Computed values

At the PET-OMAD-S (machine-learned potential) level, In₄SnTe₅ in I4/mmm, no. 139 shows a formation energy of -0.3 eV/atom. According to optB88-vdW, Ba2Y2Ge2O in I4/mmm (remark: doubtful: it includes the strain energy of another functional's geometry) has a formation energy of -1.6 eV/atom. According to PET-MAD-S 1.6 (machine-learned potential), Sr₃Zn₃CdIn₂Ga₆ in C2, no. 5 has a formation energy of -0.4 eV/atom. At the optB88-vdW level, RhGa₄ in P-42₁c, no. 114 (remark: doubtful: it includes the strain energy of another functional's geometry) shows a formation energy of -0.2 eV/atom. According to optB88-vdW, CaHf₃N₄ in P6₃/mmc, no. 194 (remark: doubtful: it includes the strain energy of another functional's geometry) has a formation energy of -1.9 eV/atom. According to hybrid DFT (HSE06), Mg2IrAl3 in P63/mmc (remark: doubtful: it includes the strain energy of another functional's geometry) has a formation energy of -0.5 eV/atom. At the DFT (LDA) level, Ba₄SrZn₅ in P4/mmm, no. 123 shows a formation energy of -0.1 eV/atom. At the TM level, AuAg₅ in P4/mmm, no. 123 (remark: doubtful: it includes the strain energy of another functional's geometry) shows a formation energy of 0.0 eV/atom. At the PET-OMat-S (machine-learned potential) level, MgIn₂SeSTe₂ in P1, no. 1 shows a formation energy of -0.6 eV/atom. According to hybrid DFT (HSE06), Sc₈Pd₄AgHgIn₂ in P2/m, no. 10 (remark: doubtful: it includes the strain energy of another functional's geometry) has a formation energy of -0.7 eV/atom. At the WC level, Hf₂TiCrN₄ in I-4m2, no. 119 (remark: doubtful: it includes the strain energy of another functional's geometry) shows a formation energy of -1.8 eV/atom. According to DFT-PBEsol, BaSrIn2I6 in R3 has a formation energy of -1.4 eV/atom. At the r²SCAN+rVV10 level, Ag₂SiTe₃ in Cmc2₁, no. 36 (remark: doubtful: it includes the strain energy of another functional's geometry) shows a formation energy of -0.1 eV/atom. At the optPBE-vdW level, SrGa₅ in P6/mmm, no. 191 (remark: doubtful: it includes the strain energy of another functional's geometry) shows a formation energy of -0.3 eV/atom. At the rev-vdW-DF2 level, TaW₂S₄Se₂ in Cm, no. 8 shows a formation energy of -0.9 eV/atom. According to DFT (r2SCAN), VWMoPd in I4mm, no. 107 has a formation energy of 0.0 eV/atom.